Calculated properties

ωB97M-V//ωB97X-D3(BJ) (ωB97X-V for some structures) run on gas-phase reaction W(NH₂)₃Cl₃ + NH₃ → W(NH₂)₄Cl₂ + HCl (remark: this method missed its lab check on activation energies) finished: enthalpy of the singlet transition state for step 1 of 2 relative to the separated reactants at 298 K = 12.1 kJ mol⁻¹
CCSD(T)//ωB97X-D3(BJ) run on gas-phase reaction between HfF₄ and SiF₂ yielding the insertion product Hf(SiF₃)F₃ (remark: the same calculation in ωB97M-V missed its lab check on activation energies; a lower saddle may exist; part of the path wasn't followed, so the barrier may be higher; a far lower saddle may exist; its basis overbinds saddles with such heavy atoms, so the barrier is probably too low) finished: enthalpy of the singlet transition state for step 2 of 2 relative to the separated reactants at 298 K = -1.9 kJ mol⁻¹
PBE0-D3(BJ)//ωB97X-D3(BJ) run on reaction Mo(C3H5)(C5H5)(CO)2 + AlH(CH₃)₂ → MoH(C5H5)(CO)2 + Al(CH₂CHCH₂)(CH₃)₂ in the gas phase (remark: not checked against measurements) finished: enthalpy of the singlet transition state for step 1 of 2 relative to the separated reactants at 298 K = 62.5 kJ mol⁻¹
r²SCAN-D4//ωB97X-D3(BJ) run on the gas-phase ligand exchange PtH(CH3)2Cp + AlH3 → PtH2(CH3)Cp + AlH2(CH3) (remark: not checked against measurements) finished: enthalpy of the singlet transition state for step 1 of 2 relative to the separated reactants at 298 K = 18.9 kJ mol⁻¹